Calculated properties

compound; space group; system; functional; remark; result
defect chalcopyrite CdAl2S4; I-4; +1.2% biaxial strain in the (110) plane; r2SCAN meta-GGA; -; "ΔE vs. the undeformed cell 1.608 meV per atom; average of the two in-plane principal stresses (tension taken as positive) 1.042 GPa"
hexagonal Mo2SSe3; P-6m2; -; PBE+D3(BJ); -; energy difference ΔE with respect to the P3m1 ordered configuration 2.652 meV per atom
trigonal Mg3H4O5; P-3m1; -2% uniaxial strain along [1-100]; PBE0@PBE; -; calculated bandgap 6.82 eV
trigonal InAl2P2Sb; P3m1; -; GGA-PBEsol; without LO-TO splitting; ω_max(Γ) 420 cm^-1